With GGA-PBE, we obtain for PbCdF4 (space group P4/mmm) (-1.5% uniaxial deformation along [110]) an average electron effective mass of 0.49 mₑ.
With GGA-PBE, we obtain for HfSi3O8 (space group C2) an average electron effective mass of 0.61 mₑ.
Calculations on ordered AlP0.25Sb0.25As0.5 (space group I-4) with r²SCAN yield an average electron effective mass of 0.29 mₑ.
Calculations on Pb2ZrTiO6 (space group Pmm2) (+1% uniaxial strain along [001]) with LDA yield an average electron effective mass of 0.32 mₑ.